Ta4N5 in I4/m, no. 87 by r2SCAN → formation enthalpy -1.28 eV/atom
La2PtNiZn4 in Amm2 by mBEEF (remark: doubtful: it includes the strain energy of another functional's geometry) → formation enthalpy -0.60 eV/atom